Computed values

A Cd atom occupying a Si lattice site (Cd$_\text{Si}$) in 4H-SiC (4H polytype, charge +1, spin 3/2, on the hexagonal site of Si, about C3v symmetry, nucleus: Si with 4 C at 1.86 to 1.89 Å, 1.86 Å from the atom with the most spin, mean of 6 alike) was studied in DD-PBE0 on HSE06 geometries, where its atomic spin population (Voronoi partitioning) equals 0.009 electrons.
Within PBEsol on HSE06 geometries, Ta on Hf's site next to Zr on Hf's site in monoclinic HfO2 (P21/c) (charge 0, spin 1/2, about C1 symmetry, nucleus: Hf with 7 O at 2.05 to 2.25 Å, 4.04 Å from the atom with the most spin) is found to have an atomic spin population (Voronoi partitioning) of 0.011 electrons.
Within r²SCAN on HSE06 geometries, a Ta atom occupying a Hf lattice site (Ta$_\text{Hf}$) in ZrHfO$_{4}$ (Pc, no. 7) (polar orthorhombic phase, Hf and Zr in alternate (001) planes, charge 0, spin 1/2, about C1 symmetry, nucleus: Hf with 7 O at 2.03 to 2.27 Å, 3.77 Å from the atom with the most spin) is found to have an atomic spin population (Voronoi partitioning) of 0.006 electrons.
Within PBEsol on HSE06 geometries, the Hf-vacancy pair (Hf$_\text{La}$–Vac$_\text{La}$) in hexagonal La$_{2}$O$_{3}$ (P$\bar{3}$m1, no. 164) (charge -1, spin 1/2, about C1 symmetry, nucleus: La with 8 O at 2.38 to 2.89 Å, 2.79 Å from the atom with the most spin) (remark: this charge is never the stable one; not fully relaxed) is found to have an atomic spin population (Voronoi partitioning) of -0.008 electrons.
Sb on Si's site next to Se on Si's site in diamond cubic Si (Fd-3m) (charge 0, spin 1/2, about C3v symmetry, nucleus: Si with 4 Si at 2.36 Å, 3.67 Å from the atom with the most spin, mean of 6 alike) was studied in PBEsol on HSE06 geometries (remark: probably depends on the cell's size), where its atomic spin population (Voronoi partitioning) equals 0.012 electrons.
Within DD-PBE0 on HSE06 geometries, the F-P pair (F$_\text{O}$–P$_\text{Si}$) in hafnon (HfSiO$_{4}$) (charge -1, spin 1/2, about C1 symmetry, nucleus: P with 3 O at 1.66 to 1.78 Å and 1 Si at 2.45 Å, part of the defect and with the most spin) (remark: this charge is never the stable one) is found to have an atomic spin population (Voronoi partitioning) of 0.513 electrons.
Within r²SCAN on HSE06 geometries, Ru on Ti's site in rutile TiO2 (P42/mnm) (charge +1, spin 3/2, about D2h symmetry, nucleus: Ru with 6 O at 1.92 to 1.96 Å, part of the defect and with the most spin) is found to have an atomic spin population (Voronoi partitioning) of 1.964 electrons.
Within DD-PBE0 on HSE06 geometries, the Al-Cu pair (Al$_\text{Zn}$–Cu$_\text{Zn}$) in B4 ZnO (charge +1, spin 1/2, about Cs symmetry, nucleus: Cu with 4 O at 1.92 to 2.18 Å, part of the defect and with the most spin) is found to have an atomic spin population (Voronoi partitioning) of 0.778 electrons.